Simulation summary

At the r²SCAN level, a neutral Si-on-C antisite (4-fold site) in Ge5Si5C2 in P3m1 (36-atom cell, from the pure elements) (remark: doubtful) shows a formation energy E_f of -2.12 eV.